AlSi4P (P3m1) / r²SCAN+rVV10 / ΔH<sub>f</sub> -0.18 eV atom⁻¹
NaTi<sub>2</sub>Br<sub>3</sub>Cl<sub>6</sub> (P6<sub>3</sub>/m), NM calculation / r²SCAN+U+rVV10 / D<sub>calc</sub> 3.05 g/cm^3
Cu3Au2 (I4/mmm), (110) surface / r²SCAN+rVV10 / workfunction 5.01 eV
CuMg2Se6 (Pnnm) / r²SCAN+rVV10 / lowest plasma frequency ω<sub>p</sub> along any direction 1.87 eV / intraband plasma frequency maximised over crystal directions 2.11 eV / plasma energy along the a direction 2.11 eV / b-axis plasma frequency 1.96 eV / plasma frequency along the c axis 1.87 eV / √⟨v_F²⟩ 2.70 10⁵ m/s
CdIn<sub>3</sub>AsSe<sub>4</sub> (P3m1) / r²SCAN+rVV10 / bulk elastic modulus 37 GPa
Be<sub>3</sub>AlAsTe<sub>3</sub> (Pmn2<sub>1</sub>) / HSEsol / calculated bandgap energy 2.41 eV
Mg<sub>4</sub>Pd<sub>4</sub>GeSb<sub>3</sub> (P-43m) / r²SCAN+rVV10, from the optical spectrum / plasma frequency of the conduction electrons 4.87 eV
YWO<sub>3</sub>N (P4<sub>1</sub>) / r2SCAN meta-GGA / calculated bandgap energy 3.46 eV
LuZrCo<sub>4</sub> (F-43m), (110) surface, NM calculation / DFT (PBEsol) / specific surface energy 2.48 J/m2
Nb<sub>3</sub>Mo<sub>2</sub>B<sub>12</sub> (R-3m), spin-orbit: if heavy / r²SCAN with the coupling to phonons / Sommerfeld constant from r2SCAN with any spin-orbit coupling correction included 14.98 mJ/(mol K²)
AgBi4Te2 (P3m1) / HSE06, intrinsic part, bands filled at 300 K / spin Hall conductivity (HSE06) 777 ħ/e S/cm / unconventional spin Hall conductivity (HSE06, spin polarisation along the spin flow) 177 ħ/e S/cm
Mg3VS4 (R-3m) / HSE06 hybrid DFT / calculated bandgap energy 3.10 eV